Computed values

SrAu4GaAl8 (P4mm)
functional: r2SCAN
CIELAB lightness L*: 68
color coordinate a*: 16
b*: -7
metric chroma C*_ab: 17

Hf3RuIr2 (Cmmm)
functional: r2SCAN
mean net atomic charge of Hf from Bader analysis: 1.70 e
mean net atomic charge of Ru from Bader analysis: -1.38 e
mean net atomic charge of Ir from Bader analysis: -1.86 e

BaInGe2S6 (C2/c)
functional: r²SCAN+rVV10
bulk modulus: 48 GPa

V6AuGe (Pm-3)
functional: r2SCAN
interband contribution to ε_2 at 0.5 eV: 73
interband contribution to ε_2 at 0.75 eV: 56
interband contribution to ε_2 at 1 eV: 42
interband contribution to ε_2 at 1.25 eV: 44
interband contribution to ε_2 at 1.5 eV: 42
interband contribution to ε_2 at 2 eV: 30

La2HfVN5 (Cmc21)
functional: r2SCAN
volume per atom: 14.3 Å³ per atom

Pu2H4Se (R-3m)
functional: r2SCAN
hole eff. mass (ab plane): 6.0 mₑ
c-axis hole effective mass: 14 mₑ

KCuPuCl6 (P-1)
functional: r²SCAN+U+rVV10
mean net atomic charge of K from Bader analysis: 0.87 e
mean net atomic charge of Cu from Bader analysis: 0.83 e
mean net atomic charge of Pu from Bader analysis: 2.22 e
mean net atomic charge of Cl from Bader analysis: -0.65 e

SrCu2Ga3 (Cmcm)
functional: r2SCAN
Cu–Ga nearest-neighbor distance: 2.46 Å
Sr–Ga nearest-neighbor distance: 3.27 Å

RhRuS4 (P21/c)
functional: r2SCAN
mean net atomic charge of Rh from Bader analysis: 0.51 e
mean net atomic charge of Ru from Bader analysis: 0.68 e
mean net atomic charge of S from Bader analysis: -0.30 e

HfNi9Ga2 (P4/mmm)
functional: r2SCAN
ρλ along the worst axis: 28.5 ×10⁻¹⁶ Ω m²
transport spin polarization P_t: 8 %

Y3Mg3Rh2Pt (P-62m)
functional: r2SCAN
remark: metallic, and in good metals electrons carry most of the heat
B/G: 2.86
longitudinal wave speed c_L: 4.40 km s⁻¹
transverse wave speed c_T: 2.15 km s⁻¹
average speed of sound: 2.41 km s⁻¹
Debye temperature: 261 K
minimum lattice thermal conductivity: 0.64 W/m-K

Sc3Au2Sn3 (P-62m)
functional: r2SCAN
Fermi-level density of states: 0.55 per eV per atom